DFT results

We ran LDA on MgAuSb (magnesium gold antimonide) in F-43m and found that its lowest Γ-point phonon frequency excluding acoustic modes (imaginary reported as negative) is 128.9 cm⁻¹.